- MgZnTiO4 (Cm): MACE-MPA-0+D3(BJ) (machine-learned potential) (remark: without LO-TO splitting) maximum zone-center phonon frequency (no LO-TO splitting) 707 cm^-1
- rhombohedral LiYbSe2 (R-3m, no. 166): PBEsol (remark: without LO-TO splitting) maximum zone-center phonon frequency (no LO-TO splitting) 258 cm^-1
- tetragonal platinous sulfide, under biaxial strain of +1.5% in the (001) plane: WC (remark: without LO-TO splitting) maximum zone-center phonon frequency (no LO-TO splitting) 469 cm^-1
- tetragonal ScAgSe2 (P-421m, no. 113): SevenNet-0 (machine-learned potential) (remark: without LO-TO splitting) maximum zone-center phonon frequency (no LO-TO splitting) 192 cm^-1
- rhombohedral In2Ga5P6Sb (R3m, no. 160): PET-OMat-S (machine-learned potential) (remark: without LO-TO splitting) maximum zone-center phonon frequency (no LO-TO splitting) 359 cm^-1
- hexagonal SrPdO3 (P63/mmc, no. 194): PET-MAD-S 1.6 (machine-learned potential) (remark: without LO-TO splitting) maximum zone-center phonon frequency (no LO-TO splitting) 641 cm^-1
- Ag4Y3SbO4S4 (I4mm): SevenNet-0 (machine-learned potential) (remark: without LO-TO splitting) maximum zone-center phonon frequency (no LO-TO splitting) 526 cm^-1
- tetragonal Sc5Co4Sn (P4/mmm, no. 123): LDA (remark: without LO-TO splitting) maximum zone-center phonon frequency (no LO-TO splitting) 318 cm^-1
- orthorhombic nickel trialuminide (Pmmm, no. 47), under biaxial strain of +1.6% in the (001) plane: PBEsol (remark: without LO-TO splitting) maximum zone-center phonon frequency (no LO-TO splitting) 397 cm^-1
- orthorhombic Zn4SSe2Te (Pmm2, no. 25), pressure: 1 GPa: PBEsol (remark: without LO-TO splitting) maximum zone-center phonon frequency (no LO-TO splitting) 308 cm^-1
- trigonal Ge2PbS3 (P-3m1, no. 164): PET-OMAD-S (machine-learned potential) (remark: without LO-TO splitting) maximum zone-center phonon frequency (no LO-TO splitting) 243 cm^-1
- Ti2Rh2CoCuAl2 (P-4m2): PET-OMat-S (machine-learned potential) (remark: without LO-TO splitting) maximum zone-center phonon frequency (no LO-TO splitting) 347 cm^-1
- orthorhombic BaCaTi2O6 (Pmm2, no. 25), using the BaSrTi2O6 cell parameters: r2SCAN (remark: without LO-TO splitting) maximum zone-center phonon frequency (no LO-TO splitting) 795 cm^-1
- SrMg2Te3 (P-3m1): PBEsol (remark: without LO-TO splitting) maximum zone-center phonon frequency (no LO-TO splitting) 256 cm^-1
- orthorhombic Co5Pb (Cmmm, no. 65): MACE-MPA-0 (machine-learned potential) (remark: without LO-TO splitting) maximum zone-center phonon frequency (no LO-TO splitting) 215 cm^-1
- CoNb2O6 (C2/m): PET-OMat-S (machine-learned potential) (remark: without LO-TO splitting) maximum zone-center phonon frequency (no LO-TO splitting) 834 cm^-1